DFT results

With DFT (r2SCAN), we obtain for monoclinic AlIn2Ga9N12 [Cm, #8] (remark: doubtful: it includes the strain energy of another functional's geometry) an energy of mixing from InGa3N4 and AlGa3N4 in the Cm structure of -7.409 meV/atom.
Calculations on triclinic ordered Al0.125In0.125Ga0.75N [P1, #1] with SCAN (remark: doubtful: it includes the strain energy of another functional's geometry) yield an energy of mixing from InGa3N4 and AlGa3N4 in the Cm structure of 1.710 meV/atom.